At the HSE06 level, Ba₂Sr₂PBr₅ [No. 71] (remark: doubtful: the cell and its end members may not have kept one structure) shows an energy of mixing from Sr4PBr5 and Ba4PBr5 in the C2/m structure of -8.061 meV/atom.